First-principles data

The band of the Si-O stretch of OH bonded to Si (mixed with the motion of the slab's own bonds; the lower in wavenumber of 2 such; one mode per cell) at the reacting site before the step O-HfI3* + H2O → O-HfI2(OH)* + HI (earlier: HfI4 binds at O-H and loses I as HI) on α-cristobalite SiO2(101) with 4.9 single silanols per nm² (1.6 nm² cell) was studied in r2SCAN+rVV10, where its mean length of the stretching bonds equals 1.634 Å, its Cartesian force constant between the bond's two atoms (along the bond) equals 25.0 eV/Å² and its share of the named motion in the band equals 64 %.